Simulation summary

According to r2SCAN, the (10-10) surface of delta-AuSn (P63/mmc) has a work function of 4.32 eV.
According to r2SCAN+rVV10, a (10-12) slab of nickeline (nickel monoarsenide) (spin-unpolarized) has a work function of 5.10 eV.
At the r2SCAN level, a (010)-oriented NaTa₃N₅ surface (Cmcm) shows a work function of 2.04 eV.
At the r2SCAN level, a (110)-oriented Mg₃Ru₂ surface (P4₁32) shows a work function of 3.53 eV.
According to r2SCAN, a (11-20)-oriented BaAu₅ surface (P6/mmm) has a work function of 4.24 eV.
At the r2SCAN level, a (01-18)-oriented eta-Hf₃N₂ surface (R-3m) shows a work function of 2.75 eV.
At the r2SCAN level, a (100)-oriented LaPd₂ZnAl surface (P4/nmm) shows a work function of 3.78 eV.
At the r2SCAN+rVV10 level, the (010) surface of ZrSbSe (Immm) shows a work function of 4.66 eV.
According to r2SCAN, a (10-10)-oriented Ta₂GaC MAX phase surface (P6₃/mmc) has a work function of 3.99 eV.
According to r2SCAN, a (110)-oriented cubic SrVO₃ surface has a work function of 4.12 eV.
According to r2SCAN, a (310)-oriented MoRu₂ surface (Cmcm) has a work function of 4.51 eV.
According to r2SCAN, the (111) surface of LiMnH3 (Pmmn) has a work function of 3.68 eV.